According to ωB97M-V/C-PCM//B3LYP-D4, the aqueous cleavage of the Si-C bond of Si(OH)3-C6H5 (a cluster model of a low-k film, as made or after a plasma) by F⁻ (plus 3 explicit H2O, etchant conc. 1 M, proceeding associatively) (remark: this method missed its lab check) has a Gibbs energy of the reactant complex relative to the separated reactants (25 °C) of 8.6 kJ/mol, a Gibbs energy of the first transition state relative to the separated reactants (Si-F forms, 25 °C) of 46.9 kJ/mol, a Gibbs energy of the intermediate relative to the separated reactants (adduct, 25 °C) of 29.7 kJ/mol, a Gibbs energy of the second transition state relative to the separated reactants (Si-C breaks and 2 H transfers, 25 °C) of 127.8 kJ/mol and a Gibbs energy of the product complex relative to the separated reactants (25 °C) of -65.9 kJ/mol.

At the harmonic transition-state theory on rev-vdW-DF2 level, the surface step Ir(acac)3* → Ir(CH3C(O)CC(CH3)O)(acac)2* + H* on a slab of Ir(111) carrying 3.7 preadsorbed CH3 per nm² (1.61 nm² cell, acac: acetylacetonate) (remark: this method missed its lab check on clean surfaces' barriers; may be too fast, as any rise to the separated fragments isn't counted) shows a log10 of the forward rate constant in s⁻¹ (200 °C) of 10.0, a log10 of the forward rate constant in s⁻¹ (300 °C) of 10.6 and a log10 of the forward rate constant in s⁻¹ (400 °C) of 11.0.

At the DFT (PBEsol) level, the band of the rock of CH2 bonded to C and three Ru (one mode per cell) at the reacting site before the step ZnEt* → Zn* + Et* (earlier: ZnEt2 dissociates at its bond to Et) on clean (0001) surface of ruthenium (supercell cross-section 1.0 nm²) (remark: such values missed their lab check in r2SCAN+rVV10) shows a harmonic wavenumber of 585 cm-1.

According to DD-r²SCAN, Ga_Hf–Y_Zr in ordered Hf0.5Zr0.5O2 (#7) (ordered alloy, ground-state structure in each charge state) (remark: not checked against measurements) has a relaxation volume (charge 0) of 8.3 Å³, a slope of the formation energy with tensile biaxial strain in the (001) plane (charge 0) of -119 meV/% and a slope of the formation energy with tensile strain under uniaxial stress along [100] (charge 0) of 12 meV/%.

According to r²SCAN+rVV10//rev-vdW-DF2, the surface reaction cyclo[CH2CH2CH2CH2CH]* -> cyclo[CH2CH2CH2CHCH]* + H* on the (110) face of D0₂₃ ZrAl3, Al-terminated (remark: the same calculation in rev-vdW-DF2 missed its lab check) has an activation barrier from the adsorbed reactant of 1.01 eV.

At the PBEsol on HSE06 geometries level, interstitial H (charge +1; 1.0 Å into the amorphous InGaZnO4 from the interface; nearest its centre are H at 0.0 Å, O at 1.0 Å and O at 2.0 Å) in a stack of amorphous InGaZnO4 capped with amorphous HfO2 (remark: atoms' shifts narrowly missed their lab check; one small model of the interface) shows an initial-state O 1s binding-energy shift caused by the defect (one atom 1.0 Å from the defect's centre) of 1.75 eV, an initial-state O 1s binding-energy shift caused by the defect (one atom 2.0 Å from the defect's centre) of 0.39 eV, an initial-state Ga 2p binding-energy shift caused by the defect (one atom 2.2 Å from the defect's centre) of 0.61 eV, an initial-state Zn 2p binding-energy shift caused by the defect (one atom 2.3 Å from the defect's centre) of 0.51 eV, an initial-state Zn 2p binding-energy shift caused by the defect (one atom 2.5 Å from the defect's centre) of 0.34 eV and an initial-state O 1s binding-energy shift caused by the defect (one atom 2.8 Å from the defect's centre) of 0.31 eV.

At the r2SCAN meta-GGA level, an O atom (bonded to 2 In and 2 Zn at 2.01 to 2.18 Å) in amorphous oxide with a metal composition of In:Ga:Zn = 5:1:6 (pristine structure from quench run 7) (remark: such values missed their lab check; a learned potential made the glass) shows a quadrupole coupling C_Q of ¹⁷O of -2.48 MHz and a field-gradient asymmetry η of 0.33.

According to r²SCAN+rVV10, Ta6 cluster on Pt(111) (remark: this method missed its lab check; reactions weren't searched for, so a lower one may exist) has an energy of a form that breaks surface bonds, relative to the lowest intact form of -3.06 eV.

According to r2SCAN meta-GGA, F on O's site in amorphous In-Ga-Zn oxide (In:Ga:Zn = 1:1:2) (at an O site originally bonded to Zn at 1.92 Å, Zn at 1.95 Å, In at 2.11 Å) (remark: a learned potential made the glass; not checked against measurements; one site in one model) has a Fermi level, counted upwards from the conduction band minimum, at which the ion takes two electrons and parts into a neutral O vacancy and a distant ion (charge +1) of 0.37 eV.

According to optB88-vdW//rev-vdW-DF2, ring adsorbate cyclo[CCHCHCHCH] on TiSi2 (C54)(131) (Si/Ti-terminated, a < b < c) (remark: the same calculation in rev-vdW-DF2 missed its lab check) has a formation energy (against CH4(g) and H2(g)) of 4.17 eV.

At the LAK on r²SCAN geometries level, an O atom (bonded to 1 In and 3 Zn; 2.97 Å from the defect) at an O vacancy with one H 4.0 Å away (charge -1; as H on metal; the missing O was bonded to 4 Zn; the metals nearest to the vacant site are In at 1.9 Å, Zn at 2.0 Å, Zn at 2.0 Å, Zn at 2.0 Å and In at 3.2 Å) in amorphous In-Zn oxide (In:Zn = 1:5) (remark: such values missed their lab check; a learned potential made the glass; it may ionize in a larger cell; metals trap two of the electrons, and in HSE06 such forms are almost never as stable as charge +1) shows a quadrupole coupling C_Q of ¹⁷O of -2.94 MHz.

According to HSE06 hybrid DFT, a molecule of N2 occupying an interstice in an amorphous oxide of In and Zn in the atomic ratio 1:3 (remark: a learned potential made the glass; not checked against measurements; a lower hop is often missed; one hop doesn't show how mobile it is; the sites that gave a value needn't be typical) has a standard deviation over sites beside voids of the lowest single-hop barrier (charge 0, N2 moves to another place) of 0.37 eV.